formula  theory  remark  σ(min. single-hop Ea) over void-adjacent sites (N₂ migration, q = 0) [eV]
an interstitial N2 molecule in amorphous In-Ga-Zn oxide (In:Ga:Zn = 2:3:1)  HISS  a learned potential made the glass; not checked against measurements; a lower hop is often missed; one hop doesn't show how mobile it is  0.82